At the hybrid DFT (HSE06) level, near-interfacial oxygen vacancy in the Al2O3/In0.5Ga0.5As(110) system (1.8 Å into the amorphous Al2O3 from interface 2, the lower (110) face of In0.5Ga0.5As against Al2O3, at a site bonded to 3 Al) (remark: one site in one model; shallow levels aren't counted) shows a charge state stable throughout the band gap of In0.5Ga0.5As of 0.00 e.